compound, space group, system, theory, average C 1s binding energy in the initial-state approximation [eV], maximum C 1s BE difference between sites (initial-state estimate) [eV]
AlV4C3 MAX phase, No. 194, element: C, "r2SCAN, initial state alone", 283.86, 0.02